Simulation summary

Crystal & Space group & Method & Result \\
\hline
Ba3CaSi2 & Ibam & r²SCAN & incompressibility 22 GPa \\
Ta4Rh5As5 & I-4 & r²SCAN & average QTAIM atomic volume of Ta 14.4 Å³; average QTAIM atomic volume of Rh 19.1 Å³; average QTAIM atomic volume of As 21.1 Å³ \\
Ti4V2Al3C3 & C2/c & r²SCAN & optical dielectric constant (real part, 633 nm) 5.9; ε2 at 633 nm 17 \\
KRh(SeO4)2 & R-3 & r²SCAN & ΔE_hull 10 meV atom⁻¹; atomisation energy per atom 3.80 eV per atom; density 4.13 g cm⁻³ \\
IrPtSn2 & Pmma & r²SCAN & energy width ΔE of the hyperbolic window 0.00 eV; absorptive part ε2 of the interband dielectric function averaged from 800 to 2500 nm 19 \\
AgAu6In2 & P4_2/mnm & r²SCAN & E_form -0.13 eV per atom \\
Hf2PtCu3 & P4mm & r²SCAN & average Hf Bader charge 1.63 e; average Pt Bader charge -1.44 e; average Cu Bader charge -0.60 e \\
NpMo2O6 & P4_2/mnm & r2SCAN+U & average Np Bader charge 2.65 e; average Mo Bader charge 2.25 e; average O Bader charge -1.19 e \\